Computed values

## the gas-phase dissociative ionization e⁻ + Ni(OH)(Me-amd) → Ni(OH) + Me-amd⁺ (rearranged) + 2 e⁻, Me-amd: N,N'-dimethylacetamidinato
PBE0-D3(BJ)//ωB97X-D3(BJ) results
remark: not checked against measurements
thermochemical threshold at 0 K: 11.85 eV

## electron-impact fragmentation of ZrI2 gas into the cation ZrI⁺ and the atomic anion I⁻
CCSD(T)//ωB97X-D3(BJ) results
remark: not checked against measurements
thermochemical threshold at 0 K: 7.40 eV

## hydroxylated α-Al2O3(0001), with 15.3 bridging OH per nm², ordered monolayer of the silanetriol C11H26O4Si (O-H* + R-Si(OH)3 → O-Si(OH)2R* + H2O, R = 11-hydroxyundecyl), 3.41 molecules per nm², 2 per cell
rev-vdW-DF2 results
remark: the silanes aren't cross-linked
number of gauche defects in the tails: 0 per cell
mean number of adsorbate–substrate bonds: 1 per molecule
avg. bond length, adsorbate Si to substrate O: 1.65 angstrom

## amorphous SiO2 surface bearing 4.1 OH groups per nm², reaction [C4H9O3P]H* + Hf(OtBu)4 → [C4H9O3P]Hf(OtBu)3* + tBuOH (Hf(OtBu)4 = tetrakis(tert-butoxo)hafnium) at a full inhibitor layer of butylphosphonic acid (bound by BuPO3H2 + OH* → PC4H10O3* + H2O; 3.4 per nm²), less one molecule per cell,, 1.45 nm² cell, gas at 10 Pa
transition-state theory on HSE06-D3(BJ)//r²SCAN+rVV10 results
remark: not checked against measurements; a chelated product may be lower; an upper limit; one patch of a glass that a learned potential made; the slab has a lower form; with estimated vibrations
−kB d ln k_des/d(1/T) of the gaseous product at 250 °C: 0.57 eV
log10[k_des(product) (s⁻¹)] at 250 °C: 11.9

## gaseous TiF2Cl, name: chlorodifluorotitanium
CCSD(T)//ωB97X-D3(BJ) results
remark: not checked against measurements; a large triples correction
IE_ad: 9.25 eV

## dissociative ionization of gaseous AlH2(NH2) into AlH(NH2) + H⁺ + 2 e⁻ by electron impact
B2GP-PLYP-D3(BJ)//ωB97X-D3(BJ) results
remark: not checked against measurements
thermochemical threshold at 0 K: 17.15 eV

## a free-standing (111) film of 5 cation layers cut from cubic (Fm-3m) ZrO2, with 4 H2O taken up on each face per 45 Å² cell
r²SCAN+rVV10 results
remark: not checked against measurements; the film left that phase as it relaxed, and what it became depends on the search
cation layer 1–2 spacing change vs. bulk (layer 1 at surface, avg. of both sides): 4.2 %
cation layer 2–3 spacing change vs. bulk (layer 1 at surface, avg. of both sides): 3.2 %

## amorphous In-Ga-Zn-O (In:Ga:Zn = 10:1:1), O atom (bonded to 3 In; 3.89 Å from the defect) at interstitial H (charge -1; as a hydroxyl; nearest metals Zn at 2.5 Å, In at 2.6 Å, In at 2.7 Å, In at 3.4 Å and In at 3.6 Å)
r2SCAN results
remark: not checked against measurements; a learned potential made the glass; it may ionize in a larger cell; metals trap two of the electrons, and in HSE06 such forms are almost never as stable as charge +1; includes a lasting rearrangement of the glass; without the cell's charged background, about 0.2 eV higher per unit of positive charge; with the core hole its sign may differ
initial-state contribution to the O 1s binding energy shift from the average over O atoms in the defect-free film: -0.45 eV
change in the atom's initial-state O 1s binding energy on introducing the defect: -0.01 eV

## gaseous SiMe2(SH), name: dimethyl(sulfanyl)silicon
ωB97X-D3(BJ) results
net atomic charge of silicon in the Hirshfeld scheme: 0.24 e
Hirshfeld charge on each CH3 ligand: -0.07 e
SH group Hirshfeld charge: -0.09 e
integrated spin density on the Si atom (Hirshfeld partitioning): 0.69
Hirshfeld spin population of each methyl group bound to the central atom: 0.08
Hirshfeld spin population on the sulfanyl ligand: 0.13

## slab model of the monoclinic Hf0.5Zr0.5O2 (011) surface (P21/c, free-standing, 16 cation layers), Hf and Zr in alternate planes, bare
one-shot HSE06 on r²SCAN+rVV10 orbitals and geometries results
remark: not checked against measurements; the k-mesh can miss a band edge
bulk-based electron affinity of the surface with the higher vacuum level: 1.61 eV
depth of the bulk conduction band minimum below vacuum on the lower-vacuum-level side: 1.57 eV

## GaN(10-10) with adsorbed NH2 (one per top Ga) and H (one per top N), reaction N-H* + N-GaMe2* → (N)2GaMe* + CH4 (later ligand exchange; following N-H* + GaMe3 → N-GaMe2* + CH4; the grafted Ga is bonded to one N and one NH2 of the surface), 0.99 nm² cell
r²SCAN+rVV10 results
remark: this method missed its lab check on barriers; a lower path may exist; other bonds change too
activation energy of the reverse reaction starting from the adsorbed products: 1.17 eV

## the gas-phase protolysis MoCl4 + CH3OH → Mo(CH3O)Cl3 + HCl
transition-state theory with Eckart tunneling on PBE0-D3(BJ)//ωB97X-D3(BJ) results
remark: the same calculation in ωB97M-V missed its lab check on rates
log₁₀[k∞(100 °C)/(cm³ molec⁻¹ s⁻¹)]: -13.5
log₁₀[k∞(200 °C)/(cm³ molec⁻¹ s⁻¹)]: -13.5
log₁₀[k∞(300 °C)/(cm³ molec⁻¹ s⁻¹)]: -13.4
log₁₀[k∞(400 °C)/(cm³ molec⁻¹ s⁻¹)]: -13.3

## C/NiAl(110), CsCl-type substrate, one adsorbed C atom per cell, 93 Å² surface cell
PBEsol + Boltzmann transport results
remark: the same calculation in r2SCAN missed its lab check on pure metals
diffuse scattering fraction 1 - p (0 for specular scattering): 0.612
surface-scattering contribution to the resistivity–thickness product per surface, thick-film limit, averaged over current directions: 8.43 μΩ cm nm
Δρ·d per surface, thick-film limit, I ∥ [001]: 4.56 μΩ cm nm
Δρ·d per surface, thick-film limit, I ∥ [1-10]: 12.35 μΩ cm nm
diffuse scattering cross section per defect: 39.0 Å²
defect contribution to resistivity times film thickness, relative to the clean surface and normalized to 1 defect/nm²: 5.37 μΩ cm nm

## aqueous-phase Si–C scission by OH⁻ in the Si(CH2SiH3)(OH)2-CH2SiH3 cluster model of SiC or SiCO, 3 further explicit waters, etchant at 1 mol/L, associative path
DLPNO-CCSD(T)/CBS//B3LYP-D4 plus ωB97M-V/SMD solvation results
remark: this method missed its lab check
overall free-energy barrier ΔG‡ (25 °C, largest climb from the reactants or any earlier minimum): 113.2 kJ mol⁻¹
log10 k (Eyring, per bond, k in s⁻¹, 25 °C, 1 M etchant): -7.0

## clean Ru(0001), surface Ru atom (bonded to 9 Ru, and to O of the adsorbate; 0.1 Å above the adsorbate-free surface's top heavy atom) beside intact adsorbed SiMe3(OEt), coverage 0.99 per nm²
r²SCAN on r²SCAN+rVV10 geometries results
remark: at best metastable, as a reacted form is lower
Ru Bader charge (ground state): 0.09 e
Bader charge of Ru with the core hole (hole charge included): -0.18 e

## amorphous-phase InGaZnO4, O atom (bonded to 2 In, 1 Ga and 1 Zn; 2.46 Å from the defect) at an O vacancy holding one H (charge -1; as H on metal; the missing O was bonded to 3 In and 1 Ga; nearest metals Ga at 2.0 Å, Ga at 2.2 Å, In at 2.3 Å, In at 2.3 Å and In at 2.9 Å)
LAK on r²SCAN geometries results
remark: such values missed their lab check; a learned potential made the glass; metals trap two of the electrons, and in HSE06 such forms are almost never as stable as charge +1; includes a lasting rearrangement of the glass
nuclear quadrupole coupling constant C_Q of ¹⁷O: -2.50 MHz

## Pca2₁ Hf0.5Zr0.5O2 with 6.25% Al on cation sites, compensated by vacancies on 1.56% of O sites, (111) film at -2% biaxial strain, one quasi-random Hf15Zr15Al2O63 cell, single domain, axis 1 the long one and 3 along the polarization as counted from fluorite
r²SCAN+rVV10 results
remark: not checked against measurements; the polar phase is strongly distorted
33 component of the piezoelectric stress tensor e: -1.10 C m⁻²
31 component of the piezoelectric stress tensor e: 0.43 C m⁻²
32 component of the piezoelectric stress tensor e: -1.76 C m⁻²
15 component of the piezoelectric stress tensor e: 0.11 C m⁻²
24 component of the piezoelectric stress tensor e: 2.79 C m⁻²

## gas-phase reaction Hf(CH3O)(MeCp)2(CH3) + B(OH)(OSiH3)2 → Hf(OB(OSiH3)2)(CH3O)(MeCp)(CH3) + MeCpH, second reactant: a molecular model of boron's hydroxyl; surface modeled: silica; MeCpH: 1-methylcyclopentadiene
r²SCAN-D4//ωB97X-D3(BJ) results
remark: not checked against measurements
enthalpy of reaction at 298 K: -19.3 kJ mol⁻¹

## Al(Me-amd)(C2H5)* → Al(C2H5)* + Me-amd* on Al/Co-terminated CoAl(110), Me-amd: N,N'-dimethylacetamidinate
optB88-vdW//rev-vdW-DF2 results
remark: the same calculation in rev-vdW-DF2 missed its lab check
barrier height from the adsorbed reactant to the transition state: 0.23 eV

## ZrO2 in the tetragonal P42/nmc structure with Ta replacing 6.25% of the cations and N replacing 3.12% of the anions, stress-free, one quasi-random Zr30Ta2O62N2 cell
r²SCAN+rVV10 results
remark: not checked against measurements
B_VRH: 165 GPa
arithmetic mean of the Voigt and Reuss shear moduli: 62 GPa

## gas-phase DEA channel NbF5(NH3) + e⁻ → NbF4(NH3)⁻ (as loosely bound fragments) + F
PBE0-D3(BJ)//ωB97X-D3(BJ) results
remark: not checked against measurements
thermochemical threshold at 0 K: 4.72 eV

## H2S on the bare (11-20) face of 4H-SiC, coverage 0.93 per nm², intact
rev-vdW-DF2//r²SCAN+rVV10 results
remark: the same calculation in r2SCAN+rVV10 missed its lab check; at best metastable, as a reacted form is lower in r2SCAN+rVV10
adsorption energy, defined as E(adsorbate/surface) − E(surface) − E(free adsorbate): -1.12 eV

## beta-Si3N4 (P63/m), interstitial H next to interstitial H, charge -1, spin 1/2, about Cs symmetry, nucleus: N with 3 Si at 1.71 to 1.75 Å, 1.75 Å from the atom with the most spin, mean of 2 alike, the lower in isotropic coupling's size of 2 such
DD-PBE0 on HSE06 geometries results
remark: this charge is never the stable one
isotropic hyperfine parameter A_iso of ¹⁴N: 11.3 MHz
b(¹⁴N) in A∥ = a + 2b: 1.19 MHz
¹⁴N quadrupole coupling constant e²qQ/h: -2.35 MHz
spin-up minus spin-down electron count in the atom's Voronoi cell: 0.039 electrons

## AlN:B (16.7 cat%), layered hexagonal structure with the layers fixed flat, clamped to the wurtzite phase's (0001) plane at +3% biaxial strain, one quasi-random Al40B8N48 cell
r²SCAN+rVV10 results
remark: not checked against measurements
film energy relative to the wurtzite-type film: 253.6 meV per formula unit

## zinc-blende SiGe (F-43m), P on Ge's site next to P on Si's site, an ordered alloy, charge 0, atom: Si with 1 P at 2.26 Å and 3 Ge at 2.38 to 2.42 Å, 2.3 Å from the defect
HSE06 ΔSCF on r²SCAN geometries results
remark: such values missed their lab check; one k-point can split like atoms by about 0.3 eV; the frozen core may make Si's shifts 10 to 20% too large
Si 2p core-level binding energy shift from the defect-free crystal: 0.32 eV

## gas-phase dissociative electron attachment e⁻ + InMe3(PMe3) → InMe2(PMe3)⁻ + CH3
r²SCAN-D4//ωB97X-D3(BJ) results
remark: not checked against measurements
thermochemical threshold at 0 K: 1.75 eV

## *CH3CH2C(O)CCCHCHCH → *CH3CH2C(O)CCCHCHC + *H over Mo(321)
RPBE//rev-vdW-DF2 results
remark: not checked against measurements
reaction energy for separately adsorbed reactants and products: -0.58 eV

## a-Ga-Zn-O (cation ratio Ga:Zn = 1:1), O atom (neighbours Ga at 1.81 Å (which has 4 O), Ga at 1.85 Å (3 O), Ga at 1.92 Å (5 O); 3.21 Å from the defect) at an O vacancy (charge +1; the missing O was bonded to 2 Ga and 2 Zn; nearest metals Ga at 1.7 Å, Zn at 2.0 Å, Ga at 2.5 Å, Zn at 2.7 Å and Zn at 2.9 Å)
HSE06 on r²SCAN geometries results
remark: not checked against measurements; a learned potential made the glass; this form is never the stable one in HSE06
contact hyperfine parameter for O-17: -26.9 MHz
principal ¹⁷O HFCC (smallest in magnitude): -17.5 MHz
¹⁷O hyperfine tensor eigenvalue of second-largest magnitude: -17.8 MHz
largest-magnitude principal value of the ¹⁷O hyperfine tensor: -45.2 MHz

## bare C54-phase TiSi2(001), tetrakis(dimethylamido)hafnium adsorbed on a full inhibitor layer of acetic acid (bound by AcOH → C2H3O2* + H*; 3.2 per nm²), 1.57 nm² cell
optB88-vdW//r²SCAN+rVV10 results
remark: not checked against measurements; the slab has a lower form
molecular ΔE_ads (negative for binding): -1.24 eV

## amorphous HfO2 with 6.7 OH per nm², reaction O-H* + Hf(OtBu)4 → O-Hf(OtBu)3* + tBuOH (Hf(OtBu)4 = tetrakis(tert-butoxo)hafnium) at a full inhibitor layer of bis(dimethylamino)dimethylsilane (bound by SiMe2(NMe2)2 + H* → SiC4H12N* + C2H7N; 1.7 per nm²), 1.19 nm² cell, gas at 10 Pa
transition-state theory on HSE06-D3(BJ)//r²SCAN+rVV10 results
remark: not checked against measurements; a higher saddle may lie on the way; a surface atom is drawn up, over an unknown barrier; an unconfirmed saddle; crowded by its periodic images; one patch of a glass that a learned potential made; with estimated vibrations
Arrhenius activation energy of the reaction from the adsorbed state at 250 °C: 1.73 eV
base-10 logarithm of the unimolecular rate constant from the adsorbed state in s⁻¹ at 250 °C: -3.9

## the gas-phase dissociative electron attachment e⁻ + Co(SiH3)(CO)4 → Co(SiH3)(CO)3⁻ + CO
ωB97M-V//ωB97X-D3(BJ) results
remark: not checked against measurements; the double hybrid and the other functionals disagree
thermochemical threshold at 0 K: -0.68 eV

## conversion of CH3C(O)OOH and GeF(SiH3)3 to CH3COOH and GeF(SiH3)2(OSiH3) in an aqueous medium, undissociated molecules at 1 mol/L in pure water, no explicit solvent
r²SCAN-D4/SMD//B3LYP-D4 results
remark: checked against only a few measurements
free energy of reaction ΔGr (T = 25 °C): -423.4 kJ mol⁻¹